First-principles data

BiFe2Ba3O9 (space group P-3m1)
functional: DFT-HSE06
average DOS within approximately ±0.4 eV of the Fermi level: 0.070 states/eV per atom
spin polarization near the Fermi level: 99.95 %
maximum site-projected spin moment: 3.951 μ_B

ZrNbIr10 (space group C2/m)
functional: AM05
average DOS within approximately ±0.4 eV of the Fermi level: 0.779 states/eV per atom

D022 titanium trialuminide, molybdenum on the titanium site, substitution level 1/9
functional: DFT-r2SCAN
average DOS within approximately ±0.4 eV of the Fermi level: 0.378 states/eV per atom

Ga2Zr2Ti (space group P4/mbm)
functional: DFT (LDA)
average DOS within approximately ±0.4 eV of the Fermi level: 1.097 states/eV per atom
spin polarization near the Fermi level: 0.56 %
maximum site-projected spin moment: 0.669 μ_B

Sc4Ni4GaSi3 (space group P2/m)
functional: DFT-r2SCAN
average DOS within approximately ±0.4 eV of the Fermi level: 0.640 states/eV per atom
enthalpy of mixing ΔH_mix from the Imma end members ScNiGa and ScNiSi: 4.071 meV/atom

BiCs2F6 (space group P-3m1)
functional: r2SCAN+D3(BJ)-ATM+SOC
remark: doubtful: the average over energy may be far from the value at the Fermi level itself, and can even change the other way
average DOS within approximately ±0.4 eV of the Fermi level: 0.305 states/eV per atom

AlPtCoTi (space group I-4m2), niobium on the titanium site, substitution level 1/8
functional: DFT-HSE06
average DOS within approximately ±0.4 eV of the Fermi level: 0.316 states/eV per atom

FePtPd2 (space group P4/mmm), neutral Pd-on-Fe antisite, 32-atom cell
functional: DFT-r2SCAN
average DOS within approximately ±0.4 eV of the Fermi level: 0.766 states/eV per atom
spin polarization near the Fermi level: -33.03 %
M_tot per cell: 32.58 μ_B
maximum site-projected spin moment: 3.507 μ_B

AgPtNb6 (space group Pm-3)
functional: SG4
average DOS within approximately ±0.4 eV of the Fermi level: 1.050 states/eV per atom

In3AlAsSb3 (space group P3m1)
functional: r2SCAN+rVV10+SOC
average DOS within approximately ±0.4 eV of the Fermi level: 0.043 states/eV per atom

Fe2MnC (space group P21/c)
functional: DFT-r2SCAN
average DOS within approximately ±0.4 eV of the Fermi level: 0.778 states/eV per atom
spin polarization near the Fermi level: -10.90 %
maximum site-projected spin moment: 2.246 μ_B

Co5Pt3Ni6 (space group P3m1), Al substituting for Ni (site 5 of 6), 4.17% Al
functional: DFT-r2SCAN
average DOS within approximately ±0.4 eV of the Fermi level: 0.983 states/eV per atom
spin polarization near the Fermi level: -68.15 %
M_tot per cell: 58.36 μ_B
maximum site-projected spin moment: 2.111 μ_B